Computed values

Q: What does rev-vdW-DF2 give for BC_ad → B_ad + C<sub>ad</sub> on molybdenum (110)?
A: The B-C separation at the saddle point for the dissociating bond is 2.29 angstrom, the transition-state imaginary-mode wavenumber with immobile slab atoms, sign dropped is 255 cm-1, the net Bader charge on the adsorbate in the activated complex is -1.53 e and the ZPE(TS) − ZPE(reactant state) is -0.07 eV.

Task: estimate the rev-vdW-DF2 result for the reaction BC* → B* + C* on Si-terminated PtSi(011) (axes b < a < c) (remark: the surface itself rearranges; a much lower path may exist).
Answer: B-C separation at the saddle point for the dissociating bond 2.32 angstrom, transition-state imaginary-mode wavenumber with immobile slab atoms, sign dropped 83 cm-1, net Bader charge on the adsorbate in the activated complex -1.78 e and ZPE(TS) − ZPE(reactant state) -0.05 eV